DFT results

## corundum (alumina), Sb atom occupying an Al lattice site, charge -3, spin 1/2, about C1 symmetry, nucleus: Al with 6 O at 1.82 to 1.99 Å, 4.65 Å from the atom with the most spin
r2SCAN on HSE06 geometries results
remark: this charge is never the stable one
²⁷Al CQ: -3.99 MHz
local spin population from Voronoi analysis: 0.008 electrons